Simulation summary

[r2SCAN meta-GGA] monoclinic ScTa₅ (space group Cm), at 1 gigapascals: unit-cell edge length a = 11.32 Å, lattice constant b = 2.752 Å, unit-cell parameter c = 7.413 Å, calculated density = 13.99 g/cm³, ⟨d_NN⟩ = 2.752 Å, d_min(Ta–any atom) = 2.752 Å